1. TaAsTe (No. 71): PET-MAD-S 1.6 (machine-learned potential) lowest optical phonon at the zone centre (negative if imaginary) 91.89 cm⁻¹